Calculated properties

| formula | method | remark | log10 of the forward rate constant in s⁻¹ (200 °C, per site at unit coverages) | log10 of the forward rate constant in s⁻¹ (300 °C, per site at unit coverages) | log10 of the forward rate constant in s⁻¹ (400 °C, per site at unit coverages) | log10 of the backward rate constant in s⁻¹ (300 °C, per site at unit coverages) |
|---|---|---|---|---|---|---|
| the reaction CH2CH(CH2)O* + O* → CH2CH(CH)O* + OH* on Rh(100) | harmonic transition-state theory on r2SCAN+rVV10//rev-vdW-DF2 | the same calculation in rev-vdW-DF2 missed its lab check on barriers | 1.1 | 3.1 | 4.5 | 4.0 |